{"formula": "orthorhombic Pt2Ga intermetallic", "sg": "Pmma", "case": "r2SCAN-optimized geometry with lattice parameters b < c < a", "xc": "HSE06 + Boltzmann transport with a constant mean free path", "remark": "the same calculation in r2SCAN missed its lab check", "weak-field ordinary Hall coefficient at 295 K with the magnetic field along the a axis [×10⁻¹⁰ m³/C]": -12.9, "ordinary Hall coefficient R_0 at 295 K in a weak field parallel to b (negative for electron-like carriers) [×10⁻¹⁰ m³/C]": -25.5, "weak-field ordinary Hall constant at 295 K for a c-axis field (positive if hole-like) [×10⁻¹⁰ m³/C]": 11.6, "295 K ordinary Hall coeff. (low field, avg. over directions, − for electrons, + for holes) [×10⁻¹⁰ m³/C]": -8.95}
{"formula": "wurtzite AlN(0001) thin-film capacitor with its top and bottom Ta(110) electrodes shorted together", "case": "t_FE = 8 cation layers, Ta (bcc) strained to the FE, abrupt interfaces, single domain", "xc": "r²SCAN+rVV10", "remark": "the same calculation in HSE06 missed its lab check", "Φ_n (P pointing away from the interface) [eV]": 2.07, "electron Schottky barrier height with polarization pointing toward the interface [eV]": 2.73, "E_F − E_V at the interface that the polarisation points away from [eV]": 2.88, "p-type SBH (polarization into the interface) [eV]": 2.21}
{"formula": "OH-terminated amorphous SiO2 (4.1 OH nm⁻²)", "case": "inhibitor layer of CF3COOH (bound by CF3COOH + OH* → C2O2F3* + H2O), 1.45 nm² surface unit cell, packing density 0.7 molecules/nm²", "xc": "r²SCAN+rVV10", "remark": "one patch of a glass that a learned potential made; the slab has a lower form", "vdW surface coverage fraction": 0.17, "maximum pinhole diameter [Å]": 10.9, "average height of each molecule's highest atom above the surface [Å]": 2.2}
{"formula": "CH2CHC adsorbed on Si-terminated HfSi(210) (axes b < c < a)", "xc": "optB88-vdW//rev-vdW-DF2", "remark": "the same calculation in rev-vdW-DF2 missed its lab check", "E_f (vs. CH4(g), H2(g)) [eV]": 2.80}
{"formula": "gas-phase reaction SiH2Me2 + H2O → SiH2Me(OH) + CH4", "xc": "transition-state theory on ωB97M-V//PBE0-D3(BJ)", "remark": "not checked against measurements; the barrier from the reactants' complex may be much higher", "log10 of the pseudo-first-order rate coefficient (s⁻¹) at 200 °C under 100 Pa of the co-reactant": -17.9, "log10 of the pseudo-first-order rate coefficient (s⁻¹) at 300 °C under 100 Pa of the co-reactant": -14.3, "log10 of the pseudo-first-order rate coefficient (s⁻¹) at 400 °C under 100 Pa of the co-reactant": -11.8}
{"formula": "β-Si3N4", "sg": "P63/m", "case": "P on N's site, charge +1, spin 1/2, on the N site with 3 Si at a mean 1.73 Å, about C3h symmetry, nucleus: Si with 4 N at 1.72 to 1.73 Å, 4.38 Å from the atom with the most spin, mean of 6 alike", "xc": "PBEsol on HSE06 geometries", "remark": "this charge is never the stable one", "∫(ρ↑ − ρ↓) dV over the atom's Voronoi cell [electrons]": 0.001}
{"formula": "bare Mo(110)", "case": "tricarbonyl(trimethylenemethane)ruthenium adsorbed on a full inhibitor layer of acetylacetone (enol) (bound by Hacac → C5H7O2* + ½ H2; 3.3 per nm²), 1.54 nm² cell", "xc": "r²SCAN+rVV10", "shortest intermolecular H···H contact (molecule to inhibitor) [Å]": 2.11, "h(Ru) of the precursor above the uppermost heavy atom of the unperturbed layer [Å]": 3.0, "net Bader charge of the adsorbed molecule [e]": -0.01}
{"formula": "gas-phase reaction SiH3OCH(CH3)2 → CH3C(CH3)O + SiH4", "xc": "RPBE//PBE0-D3(BJ)", "remark": "the same calculation in ωB97M-V missed its lab check on main-group barriers", "enthalpy of activation at 298 K for a single step [kJ/mol]": 249.7}
{"formula": "a free-standing (210) film of 12 cation layers cut from antipolar orthorhombic (Pbca) Hf0.5Zr0.5O2", "case": "indexed on a 10.0 × 5.2 × 5.1 Å cell, Hf and Zr in alternate planes, bare", "xc": "r²SCAN+rVV10", "remark": "this method missed its lab check", "relaxation of the metal-layer spacing d_7,8 compared with the bulk crystal (first layer on the side with the higher vacuum energy level) [%]": -0.9, "relaxation of the metal-layer spacing d_8,9 compared with the bulk crystal (first layer on the side with the higher vacuum energy level) [%]": 1.6, "relaxation of the metal-layer spacing d_9,10 compared with the bulk crystal (first layer on the side with the higher vacuum energy level) [%]": -4.6, "relaxation of the metal-layer spacing d_10,11 compared with the bulk crystal (first layer on the side with the higher vacuum energy level) [%]": 8.1, "relaxation of the metal-layer spacing d_11,12 compared with the bulk crystal (first layer on the side with the higher vacuum energy level) [%]": -17.6}
{"formula": "Chevrel-phase SnMo6S8", "case": "structure optimized with r2SCAN", "xc": "LAK", "ρλ along the a axis at constant λ [×10⁻¹⁶ Ω m²]": 37.5, "ρ₀λ product along c (constant mean free path approximation) [×10⁻¹⁶ Ω m²]": 25.8, "ρλ product (constant mean free path, from the direction-averaged conductivity) [×10⁻¹⁶ Ω m²]": 32.6}
{"formula": "neutral Sc atom interacting with a neutral Sb atom in vacuum", "case": "lowest state found, impact parameter b = 0, vs. E_cm", "xc": "scalar-relativistic r²SCAN", "remark": "not checked against measurements", "minimum interatomic separation R_min in a collision at 1000 eV [Å]": 0.607, "minimum interatomic separation R_min in a collision at 3000 eV [Å]": 0.4177}
{"formula": "bare, unpassivated (-111) surface of the monoclinic polymorph of ZrO2", "case": "C atom (bonded to 3 H and Si; one of 3 alike) of intact adsorbed SiMe3Cl, surface coverage 0.75 nm⁻²", "xc": "HSE06 ΔSCF on r²SCAN+rVV10 geometries", "remark": "its lab check passed, but had no case like this; at best metastable, as a reacted form is lower", "BE(C 1s) relative to E_vac of the surface prior to adsorption (single-line experimental calibration) [eV]": 290.20}